Simulation summary

| compound | symmetry | system | method | volume [A^3/atom] |
|---|---|---|---|---|
| YScIn$_2$N$_4$ | No. 6 | +1.5% biaxial strain in the (001) plane | PET-OMAD-S (machine-learned potential) | 12.9 |
| ordered Hf$_{0.75}$Zr$_{0.25}$N | No. 139 | - | PET-OMat-S (machine-learned potential) | 11.8 |
| Mg$_5$Zn$_2$O$_7$ | No. 12 | - | r²SCAN | 9.4 |
| cubic perovskite MgSnO$_3$ | - | - | MACE-MPA-0 (machine-learned potential) | 13.0 |